1. La2Lu2PSbBi2 in P2/m: PBEsol DOS near EF (about ±0.4 eV) 0.236 states/eV per atom, Hill shear modulus 34.78 GPa, Young's modulus E in the Hill approximation 88.10 GPa, maximum zone-centre phonon frequency ω_max of the modelled cell 235.7 cm-1, isotropic Poisson ratio (VRH) 0.267, polycrystalline longitudinal sound velocity 3.594 km/s
2. TiGaO in P4/nmm, No. 129: HSE06 V/N 14.1 Å^3/atom
3. AlV in Cmmm, No. 65: PBEsol DOS near EF (about ±0.2 eV) 0.617 states/eV per atom, average Fermi velocity 3.740 10⁵ m/s, Hill shear modulus 83.23 GPa, Young's modulus E in the Hill approximation 211.5 GPa, isotropic Poisson ratio (VRH) 0.271, polycrystalline longitudinal sound velocity 7.530 km/s
4. Co2NiSi2 in P3m1, No. 156: OFR2 DOS near EF (about ±0.2 eV) 0.748 states/eV per atom
5. GaTaHf in Fmmm, No. 69: mBEEF ΔHf -0.38 eV atom⁻¹
6. Ga4SiO4 in I-4, No. 82: SevenNet-l3i5 (machine-learned potential) (remark: without LO-TO splitting) highest phonon wavenumber at q = 0 (without LO–TO splitting) 415 cm-1
7. AsNO in P32, No. 145: r2SCAN (remark: without LO-TO splitting) highest phonon wavenumber at q = 0 (without LO–TO splitting) 1017 cm-1
8. Zn2Pt4Y3Ca in C2, No. 5: r2SCAN+SOC (remark: doubtful: it includes the strain energy of another functional's geometry) ΔHf -1.07 eV atom⁻¹
9. Pb3SnCaS5 in Imm2, No. 44: r2SCAN V/N 25.7 Å^3/atom
10. MgSiPBi in I212121, No. 24: DD-r2SCANH theoretical direct gap Eg,dir 0.996 eV
11. Ti2SiGe3 in Cm, No. 8: PET-OMAD-S (machine-learned potential) V/N 15.2 Å^3/atom
12. Al2Zn2S2Se3 in P-3m1, No. 164: LDA lowest ω_opt(Γ) (< 0 if imaginary) -49.26 cm-1